{"formula": "aqueous cleavage of the Hf-O bond of Hf(OH)3-OZr(OH)3 (a cluster model of doped or mixed HfO2) by H2O2 (keeping its O-O bond)", "case": "with 3 extra explicit water molecules and 1 M etchant, route where the new group first attaches to the metal", "xc": "r2SCAN-D4/SMD//B3LYP-D4", "remark": "this method missed its lab check; includes the metal's uptake of water; the metal may hold too few waters; forms with a further bridge, which can be much lower, were left out", "ΔG(separated reactants → Int3, 25 °C) with the bond unbroken and a new metal-bound group other than H₂O [kJ mol⁻¹]": -96.2, "G(TS4) − G(separated reactants) at 25 °C (TS4 involving 2 H transfers) [kJ mol⁻¹]": -58.6, "Gibbs energy of the fourth intermediate relative to the separated reactants (with the bond whole and a new group other than water on the metal, 25 °C) [kJ/mol]": -51.3, "G(TS5, Hf–O cleavage) − G(separated reactants) at 25 °C [kJ mol⁻¹]": -43.1, "product-complex free energy at 25 °C, referenced to the free reactants [kJ mol⁻¹]": -65.9}
{"formula": "the gas-phase dissociative electron attachment e⁻ + GaH2(NMe2) → GaH2⁻ + NMe2", "xc": "ωB97M-V//ωB97X-D3(BJ)", "remark": "not checked against measurements", "thermodynamic threshold energy at 0 K [eV]": 2.22}
{"formula": "V_O near the a-Al2O3/a-InGaZnO4 interface", "case": "site in the amorphous InGaZnO4 film, 5.1 Å off interface 2, bonds to 2 indium and 2 zinc", "xc": "HISS", "remark": "one site in one model; includes a wider rearrangement of the stack; not converged with the cell's size; a lower structure may be missing; the same calculation in HSE06 missed its lab check", "effective U for charge state +1 [eV]": -1.45}
{"formula": "fcc Ir(111) / D022 Al3Nb(112) junction", "case": "bottom-up sequence, lattice matching 13:3 (surface cells), largest strain 2.2%, in-plane rotation of close-packed rows 21° per successive crystal", "xc": "r2SCAN + Landauer transport", "remark": "this method missed its lab check on sharp joins of pure metals; an idealized interface; sensitive to the cell, as the crystal has few channels", "resistance-area product [fΩ m²]": 8.60, "average reflection probability R for electrons incident from the lower Ir side [%]": 96.3, "mean interface reflection probability for electrons from the upper Al3Nb [%]": 24.8, "conductance per area from the Landauer formula [×10¹⁵ S/m²]": 0.07039}
{"formula": "polar Pca2₁ Hf0.5Zr0.5O2 containing Ca on 6.25% of cation sites together with compensating O-site vacancies on 3.12% of O sites", "case": "(111) growth plane, -2% biaxial strain, disorder represented by a single quasi-random Hf15Zr15Ca2O62 supercell", "xc": "r2SCAN+rVV10", "mean net Bader charge of Ca [e]": 1.58, "mean net Bader charge of Hf [e]": 2.72, "mean net Bader charge of Zr [e]": 2.68, "mean net Bader charge of O [e]": -1.36}
{"formula": "Ru(EtCp)2 adsorbed on amorphous Al2O3 with 7.2 OH per nm²", "case": "molecular adsorption, coverage 0.45 nm⁻²", "xc": "HSE06-D3//r2SCAN+rVV10", "remark": "not checked against measurements; one small patch, and a learned potential made the glass; the surface is metastable, as it has a lower form", "E_ad (negative values indicate attraction to the surface) [eV]": -1.18}
{"formula": "gas-phase reaction PbH2 → PbH + H", "xc": "r2SCAN-D4//PBE0-D3(BJ)", "remark": "spin-orbit coupling is treated only roughly", "BDE at 298 K [kJ mol⁻¹]": 205.2}
{"formula": "a regular Ge-Ge bond near the interface of nitrided GeO2 on Ge(001)", "case": "1.1 Å into the Ge from interface 2, total charge 0, reaction: among the atoms of Ge-Ge + H2O, a step that breaks Ge-Ge and O-H and forms Ge-H and Ge-H", "xc": "HISS", "remark": "one path at one site in one model; a more direct path may be much lower; not checked against measurements", "E_a,fwd [eV]": 2.45, "back-reaction barrier, E_b,rev [eV]": 1.38}
{"formula": "amorphous InZnO_x (In/Zn = 2/1)", "case": "In atom (neighbours O at 2.09, 2.11, 2.13 and 2.58 Å; H at 1.88 Å; nearest metal In at 3.37 Å; 1.88 Å from the defect) at an O vacancy holding one H (charge +1; as H on metal; the missing O was bonded to 3 In; nearest metals In at 2.0 Å, In at 2.1 Å, In at 2.8 Å, In at 3.3 Å and In at 3.7 Å)", "xc": "LAK ΔSCF on r2SCAN geometries", "remark": "not checked against measurements; a learned potential made the glass; without the cell's charged background, about 0.2 eV higher per unit of positive charge", "In 3d XPS binding energy shift vs. the mean over In atoms in the defect-free film [eV]": 0.51}
{"formula": "decomposition of chemisorbed or physisorbed Co(CH2CHCH2) to surface-bound Co(CH2CHCH) and H on Al/Co-terminated CoAl(110)", "xc": "RPBE//rev-vdW-DF2", "remark": "this method puts whole depositions too far uphill; the program warned about an electronic state", "ΔE of reaction with adsorbates at infinite separation [eV]": 0.35}
{"formula": "first intermediate in the wet etching of silicon nitride by HF2⁻(aq), modeled as Si-N bond breaking in the Si(NHSiH3)2(OH)-NHSiH3 cluster", "case": "3 further explicit waters, etchant at 1 mol/L, associative path; at this point: adduct", "xc": "B3LYP-D4/C-PCM", "Si–N distance to the leaving group [angstrom]": 1.742, "d(Si–F) of the new bond [angstrom]": 1.783, "angle of the new bond relative to the bond to the leaving group [°]": 88}
{"formula": "amorphous Si3N4 with 4.3×10¹⁴ cm⁻² NH2 and 4.3×10¹⁴ cm⁻² NH", "case": "reaction [C5H7O2]* + Ru(EtCp)(dmpd) → dmpd* + [C5H7O2]Ru(EtCp) (Ru(EtCp)(dmpd) = (2,4-dimethylpentadienyl)(ethylcyclopentadienyl)ruthenium) at a full inhibitor layer of acetylacetone (enol) (bound by Hacac + NH2* → C5H7O2* + NH3; 3.4 per nm²), less one molecule per cell,, 1.16 nm² surface unit cell", "xc": "rev-vdW-DF2//r2SCAN+rVV10", "remark": "not checked against measurements; from a constrained structure, not a true saddle; its edge-sharing tetrahedra may be unusually reactive; one patch of a glass that a learned potential made; the slab has a lower form", "apparent activation energy relative to the separated reactants [eV]": 6.29}
{"formula": "gas-phase dissociative electron attachment e⁻ + TeCl(NHMe) → TeCl + NHMe⁻", "xc": "r2SCAN-D4//ωB97X-D3(BJ)", "remark": "not checked against measurements", "thermodynamic threshold energy at 0 K [eV]": 1.77}
{"formula": "Mo(C2H5)I3* fragmentation step giving MoI3* + C2H5* on an Mo(110) slab", "xc": "harmonic transition-state theory on optB88-vdW//rev-vdW-DF2", "remark": "the same calculation in rev-vdW-DF2 missed its lab check on barriers; the barrier may be too low, as DFT didn't follow the whole path", "log₁₀ of the forward rate constant k_f (s⁻¹) at 200 °C": 9.5, "log₁₀ of the forward rate constant k_f (s⁻¹) at 300 °C": 10.1, "log₁₀ of the forward rate constant k_f (s⁻¹) at 400 °C": 10.5}
{"formula": "amorphous In-Ga-Zn oxide (In:Ga:Zn = 1:1:2)", "case": "Zn atom (neighbours O at 1.91, 1.93, 2.02 and 2.32 Å; nearest metal Zn at 3.11 Å; 4.58 Å from the defect) at an O vacancy (charge +1; the missing O was bonded to 2 Ga and 1 Zn; nearest metals Ga at 1.6 Å, Ga at 2.0 Å, Zn at 2.3 Å, Zn at 3.5 Å and Ga at 3.6 Å)", "xc": "LAK on r2SCAN geometries", "remark": "not checked against measurements; a learned potential made the glass; the isotropic part lacks core polarization; this form is never the stable one in HSE06", "⁶⁷Zn isotropic hyperfine parameter A_iso [MHz]": 7.8, "zinc-67 principal hyperfine parameter A of smallest magnitude [MHz]": 6.8, "⁶⁷Zn hyperfine coupling A_yy (intermediate-magnitude principal value) [MHz]": 7.3, "⁶⁷Zn HFC tensor principal value of greatest magnitude [MHz]": 9.2}
{"formula": "diamond (C)", "case": "substitutional Cu impurity, charge +1, spin 1, about C3v symmetry, nucleus: Cu with 7 C at 1.79 to 2.48 Å, part of the defect and with the most spin", "xc": "PBEsol on HSE06 geometries", "remark": "not checked against measurements", "nuclear quadrupole coupling constant e²qQ/h of ⁶³Cu [MHz]": -82.7}